PBE gives LiRhAl₂ [#225] a density of electronic states g(E) within roughly 0.2 eV on either side of the Fermi level of 0.376 states/eV per atom and an average band velocity magnitude at EF of 8.021 10⁵ m/s.